Simulation summary

[r2SCAN meta-GGA] InGaZnO4 (amorphous, quench rate = 270 K/ps), In atom (bonded to 6 O; 3.84 Å from the defect) at an O vacancy holding two H (charge +2; as one H on metal and a hydroxyl; the missing O was bonded to 2 In, 1 Ga and 1 Zn; nearest metals Ga at 1.7 Å, Zn at 2.2 Å, In at 2.3 Å, In at 2.3 Å and In at 3.7 Å) (remark: such values missed their lab check, which had only other elements; a learned potential made the glass; the sign means little, as η is near 1): ¹¹⁵In NMR quadrupolar coupling parameter C_Q = -155 MHz, electric field gradient asymmetry parameter = 0.98
[r²SCAN ΔSCF on r²SCAN+rVV10 geometries] amorphous SiO2 bearing 4.1 OH groups per square nanometer, Al atom (bonded to C and 2 Cl, and to O of the surface) of intact adsorbed AlMeCl2, coverage = 0.69/nm2 (remark: its lab check passed, but had no case like this; one small patch, and a learned potential made the glass; the surface is metastable, as it has a lower form; its calibration, in a metal, may not carry over): Al 2p3/2 core ionization energy (relative to the vacuum level of the surface with no adsorbate, calibrated using one experimental peak) = 80.19 eV
[TASK] a Ga vacancy near the interface of Al2O3 on GaN(0001), 3.4 Å into the GaN from interface 1, the Ga face, (0001), of GaN against Al2O3, at a site bonded to 4 N (remark: one site in one model; the defect moves or rebonds away from this site; includes a wider rearrangement of the stack; not converged with the cell's size; the same calculation in HSE06 missed its lab check): effective correlation energy U (negative for negative-U behavior), charge state +3 = 1.08 eV, effective correlation energy U (negative for negative-U behavior), charge state +2 = 1.57 eV, effective correlation energy U (negative for negative-U behavior), charge state +1 = -2.01 eV
[RPBE + transition-state theory with r²SCAN vibrations] iridium monosilicide in Pnma, orthorhombic, stoichiometric composition (remark: the same calculation in r2SCAN missed its lab check on diffusion in compounds; the perfect crystal would probably distort at 0 K; a lower path may exist; the crystal distorts easily, so it may depend on the cell; may not be converged with the cell's size): activation energy for net-transport (not tracer) diffusion of Ir along the a axis at 300 °C = 3.80 eV, base-10 logarithm of the net-transport diffusion coefficient of iridium along [100], as distinct from its tracer value, in cm²/s at 100 °C = -53.9, base-10 logarithm of the net-transport diffusion coefficient of iridium along [100], as distinct from its tracer value, in cm²/s at 300 °C = -36.0, base-10 logarithm of the net-transport diffusion coefficient of iridium along [100], as distinct from its tracer value, in cm²/s at 400 °C = -31.1
[optB88-vdW//rev-vdW-DF2] adsorbed AlF on the (0001) surface of ruthenium, lateral cell area: 1.02 nm² (remark: not checked against measurements; lies above a mixture of thinner and denser layers in rev-vdW-DF2): ΔE_ads per adsorbate (mean, 3.9 nm^-2, negative = exothermic) = -3.13 eV, ΔE_ads per adsorbate (mean, 5.9 nm^-2, negative = exothermic) = -3.10 eV, ΔE_ads per adsorbate (mean, 9.8 nm^-2, negative = exothermic) = -3.15 eV
[HSE06 hybrid DFT] m-hafnium dioxide, Hf-site Si (Si_Hf), net magnetization 1 μB (q = +1), 0 μB (q = 0) (remark: such values missed their lab check): effective phonon energy ħΩ in charge state +1, along the +1/0 configuration coordinate = 28 meV, E(q = 0, Req of q = +1) − E(q = 0, Req of q = 0) = 1.66 eV, electron–phonon coupling strength (Huang–Rhys factor) in charge state 0, from the geometry of charge state +1 = 48, effective phonon energy ħΩ in charge state 0, along the +1/0 configuration coordinate = 31 meV, PL band width W(0 K) for electron capture by the +1 state = 0.64 eV
[harmonic transition-state theory on rev-vdW-DF2] Si2H6* → SiH3SiH2* + H* on the Si-terminated TaSi2(10-12) surface (remark: this method missed its lab check on barriers; it probably has a faster way to split; the saddle is mainly another motion than the bond's breaking; further bonds break past the saddle): log10 of the site-normalized backward rate constant in s⁻¹ at unit coverages, 300 °C = 8.1, log10 of the reactive sticking coefficient at 300 °C = 0.0
[ωB97M-V//PBE0-D3(BJ)] gas-phase reaction PH2(OiPr) → PH3 + Me2CO (remark: not checked against measurements): reaction enthalpy ΔHr at T = 298 K = 43.7 kJ mol⁻¹, reaction Gibbs energy, ΔrG, at T = 298 K and p = 1 bar = -4 kJ mol⁻¹, reaction Gibbs energy, ΔrG, at T = 500 K and p = 1 bar = -36 kJ mol⁻¹, reaction Gibbs energy, ΔrG, at T = 700 K and p = 1 bar = -67 kJ mol⁻¹
[RPBE + dilute-defect thermodynamics] Pd2Si in P-62m, 0.2 at.% excess Si (remark: the same calculation in r2SCAN missed its lab check on diffusion in compounds; the crystal distorts easily, so it may depend on the cell): Q_eff (Pd vacancy, ∥ c, 300 °C), formation plus migration = 1.30 eV, Q_eff (Si vacancy, ∥ c, 300 °C), formation plus migration = 1.78 eV, effective activation energy of Pd interstitial diffusion along the c axis at 300 °C (formation + migration) = 2.05 eV, effective activation energy of Si interstitial diffusion along the c axis at 300 °C (formation + migration) = 0.00 eV
[optB88-vdW//rev-vdW-DF2] the reaction HBr* → Br* + H* on Mo(321) (remark: not checked against measurements): reaction energy at infinite separation of the adsorbed species = -2.77 eV
[B2GP-PLYP-D3(BJ)//ωB97X-D3(BJ)] gas-phase ion-pair formation e⁻ + Fe(allyl) → Fe⁺ + allyl⁻ + e⁻ (remark: not checked against measurements; a ground state's spin is unsure): 0 K thermochemical limit for the reaction = 8.45 eV
[ωB97M-V/SMD//B3LYP-D4 with 12 explicit outer waters] aqueous [FeF2(OH)(H2O)3], octahedral, sextet: intrinsic atomic orbital charge summed over the explicit outer waters = 0.12 e
[ωB97M-V//r²SCAN+rVV10] bare hexagonal La2O3(0001), reaction HfCl4 → HfCl3* + Cl* (dissociative adsorption), lateral cell area of 1.20 nm² (remark: r2SCAN+rVV10 missed its lab check on barriers; a lower path may exist; the saddle may be that of another motion): activation barrier relative to the adsorbed state = 0.81 eV, TS energy vs. separated reactants = -2.17 eV, activation energy for the back reaction = 0.03 eV
[r²SCAN-D4//ωB97X-D3(BJ)] gas-phase electron-impact dissociative ionization SnF4(CO) + e⁻ → F⁺ + SnF3(CO) + 2e⁻ (remark: not checked against measurements): 0 K thermochemical limit for the reaction = 22.14 eV
[RPBE on r²SCAN geometries] Rh on Ni's site in amorphous Ni50Zr50, mean over sites (remark: not checked against measurements; a learned potential made the glass; only 1 site gave a value; sites were chosen for an easy hop of the host's atom): defect-pair binding energy with a neighbouring V_Ni (positive: attractive, negative: repulsive) = -0.09 eV, migration barrier into a neighboring Ni vacancy = 0.47 eV
[ωB97M-V/SMD//B3LYP-D4 with 12 explicit outer waters plus a DLPNO-CCSD(T) correction found without them] aqueous equilibrium [AsO2(OH)2]⁻ + C6H6O2 ⇌ [As(C6H4O2)(OH)4]⁻, ligand, in any protonation state: catecholate (remark: not checked against measurements, and ωB97M-V/SMD's mean absolute error on binding constants is 1.8 log units): common logarithm of the reaction equilibrium constant at 25 °C = -8.2